silicon (Si), Cd interstitial defect, charge +1, spin 1/2, about Td symmetry, nucleus: Si with 4 Si at 2.34 to 2.47 Å and 1 Cd at 2.54 Å, 2.54 Å from the atom with the most spin, mean of 4 alike / HSE06 (remark: this charge is never the stable one; probably depends on the cell's size; the isotropic part lacks core polarization) / eigenvalue of A(²⁹Si) closest to zero -55.7 MHz / middle principal silicon-29 HFC value by magnitude -58.6 MHz / largest-magnitude principal value of the ²⁹Si hyperfine tensor -58.6 MHz